AlZnScO4(11-20) surface [R3m], 6.4-Å-thick slab by rigid-ion Morse (force field) → γ_surf 1.7 J/m²
ordered Ge0.1875Si0.8125 [Cm], H_i^0, Ge-rich limit, 32-atom supercell by PET-MAD-S 1.6 (machine-learned potential) → defect formation enthalpy ΔHf 1.3 eV